Computed values

When Co substituting for Al at the coincidence interface of RuAl(110) with Ta-terminated WC-type TaN(0001) (substituting on the most compressed Al site, one solute atom per 1.51 nm², matched at 6:10 surface cells, rotated by 24.7°, TaN strained by 1.6% and -0.5%) is calculated with DFT (r2SCAN) (remark: not checked against measurements; an idealized interface, with no sites tried inside the TaN), the bulk-to-segregation-site energy difference for the solute, substitutional in bulk RuAl as reference (negative = exothermic segregation) is 0.03 eV. We ran DFT (r2SCAN) on substitutional Si at the Ru site of the Σ5 (310)[001] symmetric tilt grain boundary in CsCl-type RuAl (solute on the Ru site 0.6 Å away from the interface plane, boundary area of 0.84 nm² per solute atom) (remark: not checked against measurements) and found that its bulk-to-segregation-site energy difference for the solute, substitutional in bulk RuAl as reference (negative = exothermic segregation) is 0.19 eV. We ran RPBE on Mg replacing Ru at the coincidence interface of RuAl(110) with O-terminated α-quartz SiO2(0001) (areal solute density 1/1.26 nm⁻², commensurate 10:6 surface cells, θ = 0°, ε(SiO2) = 1.1%, -1%) (remark: not checked against measurements; an idealized interface, with no sites tried inside the SiO2; the partner has distorted; the host has moments that may be an artifact; the interface was relaxed in a higher electronic state) and found that its impurity segregation energy at the most favourable site with respect to a substitutional lattice site in bulk RuAl (negative = exothermic) is -3.03 eV.